With optB88-vdW, we obtain for orthorhombic TiGeSi (Fdd2, orthorhombic) a volume per atom of 15.5 A^3/atom.